Calculated properties

We ran DFT (r2SCAN) on InNi7O12 (Im-3) and found that its ΔEf is -1.08 eV/atom.